DFT results

HISS run on monoclinic HfO2, chromium-on-hafnium substitution, total magnetic moment 3 μB for q = -1 and 4 μB for q = -2 (remark: one vibration describes it poorly; such barriers missed their lab check, and real ones can be far lower) finished: classical electron capture barrier at charge -1 from the configuration coordinate diagram = 0.00 eV, electron capture barrier from Marcus theory (initial charge state -1) = 0.01 eV